BiLuS3 (Pnma, #62)
functional: r2SCANh
net magnetic moment μ: 0.00 μB/atom

InCdHgNaTe4 (I-4, #82)
functional: r²SCAN
net magnetic moment μ: 0.00 μB/atom

In2IF2 (I4/mmm, #139)
functional: r2SCAN+rVV10
net magnetic moment μ: 0.00 μB/atom

Pt3Co2O8 (P4332, #212)
functional: r²SCAN
net magnetic moment μ: 0.00 μB/atom